According to PET-OMAD-S (machine-learned potential), LiSnP (P6_3mc) (remark: doubtful: it relaxed to a cell whose proportions differ from the given one's by over 8%) has an elastic stiffness c11 of 67.76 GPa, an elastic stiffness c12 of 80.05 GPa, an elastic stiffness c13 of 13.03 GPa, an elastic stiffness c33 of 102.4 GPa and an elastic stiffness c44 of 14.55 GPa.

According to PBEsol, MoTaC2 (P3m1) (remark: doubtful: the cell is unstable against strain in DFT) has an elastic stiffness c11 of 319.8 GPa, an elastic stiffness c12 of 359.9 GPa, an elastic stiffness c13 of 129.1 GPa, an elastic stiffness c33 of 382.7 GPa and an elastic stiffness c44 of 102.5 GPa.

According to PBEsol, AgLiZnTe2 (P3m1) (remark: doubtful: the cell is unstable against strain in DFT) has an elastic stiffness c11 of 38.89 GPa, an elastic stiffness c12 of 22.33 GPa, an elastic stiffness c13 of 13.36 GPa, an elastic stiffness c33 of 53.99 GPa and an elastic stiffness c44 of -13.36 GPa.

At the PET-OMat-S (machine-learned potential) level, LaBiO2Te (I4mm) shows an elastic stiffness c11 of 197.9 GPa, an elastic stiffness c12 of 49.27 GPa, an elastic stiffness c13 of -3.97 GPa, an elastic stiffness c33 of 152.9 GPa and an elastic stiffness c44 of -17.41 GPa.

According to PBEsol, RbCsS (P4/nmm) has an elastic stiffness c11 of 22.74 GPa, an elastic stiffness c12 of 5.42 GPa, an elastic stiffness c13 of 10.05 GPa, an elastic stiffness c33 of 35.43 GPa and an elastic stiffness c44 of -0.69 GPa.

At the PET-OMAD-S (machine-learned potential) level, RhAlCu4 (P4/mmm) shows an elastic stiffness c11 of 155.7 GPa, an elastic stiffness c12 of 163.1 GPa, an elastic stiffness c13 of 149.1 GPa, an elastic stiffness c33 of 193.4 GPa and an elastic stiffness c44 of 105.0 GPa.

At the HSE03 level, Fe3SnAl2 (P4/mmm) (remark: doubtful) shows an elastic stiffness c11 of 102.0 GPa, an elastic stiffness c12 of 83.89 GPa, an elastic stiffness c13 of 54.08 GPa, an elastic stiffness c33 of 77.18 GPa and an elastic stiffness c44 of -193.2 GPa.

At the WC level, Tl2CuSbS4 (I-42m) (remark: doubtful: the cell is unstable against strain in DFT) shows an elastic stiffness c11 of 33.50 GPa, an elastic stiffness c12 of 34.74 GPa, an elastic stiffness c13 of 33.58 GPa, an elastic stiffness c33 of 84.36 GPa and an elastic stiffness c44 of -26.85 GPa.

At the SevenNet-0 (machine-learned potential) level, Fe2InGe (Fm-3m) (remark: not the ground state) shows an elastic stiffness c11 of 129.5 GPa, an elastic stiffness c12 of 103.4 GPa and an elastic stiffness c44 of -61.56 GPa.

At the HSE06 level, NbPd2Cu (P4/mmm) (remark: doubtful: the cell is unstable against strain in DFT) shows an elastic stiffness c11 of 179.2 GPa, an elastic stiffness c12 of 128.3 GPa, an elastic stiffness c13 of 192.0 GPa, an elastic stiffness c33 of 192.7 GPa and an elastic stiffness c44 of -35.74 GPa.

According to PBEsol, Nb2Ta2GeSi (P4mm) (remark: doubtful: the cell is unstable against strain in DFT) has an elastic stiffness c11 of 212.1 GPa, an elastic stiffness c12 of 253.0 GPa, an elastic stiffness c13 of 110.3 GPa, an elastic stiffness c33 of 392.6 GPa and an elastic stiffness c44 of 74.88 GPa.

At the LDA level, MgZnCdSnSe4 (I-4) (remark: doubtful: the cell is unstable against strain in DFT) shows an elastic stiffness c11 of 59.96 GPa, an elastic stiffness c12 of 46.82 GPa, an elastic stiffness c13 of 48.46 GPa, an elastic stiffness c33 of 62.19 GPa and an elastic stiffness c44 of -21.14 GPa.